First-principles data

ferroelectric orthorhombic hafnium dioxide, hydrogen–yttrium complex (H_i–Y_Hf), charge -1, spin 1/2, about C1 symmetry, nucleus: Y with 7 O at 2.19 to 2.36 Å and 1 H at 2.39 Å, part of the defect, 2.39 Å from the atom with the most spin by HSE06 hybrid DFT (remark: this charge is never the stable one; the electron may be partly the host's own) => Voronoi spin population of the atom -0.004 electrons, site-projected net spin of s character (PAW sphere) -0.001 electrons, spin-up minus spin-down p occupation in the atom's PAW sphere -0.004 electrons, integrated d spin density inside the atomic PAW sphere -0.006 electrons, f-electron spin density integrated over the atomic PAW sphere 0.001 electrons
4H-SiC (P63mc), vanadium (V, which isn't a vacancy) on Si's site next to interstitial H, 4H polytype, charge -2, spin 1, on the quasi-cubic site of Si, about Cs symmetry, nucleus: Si with 4 C at 1.84 to 1.96 Å and 1 H at 1.86 Å, 2.97 Å from the atom with the most spin by HSE06 hybrid DFT => Voronoi spin population of the atom 0.008 electrons, site-projected net spin of s character (PAW sphere) 0.003 electrons, spin-up minus spin-down p occupation in the atom's PAW sphere 0.003 electrons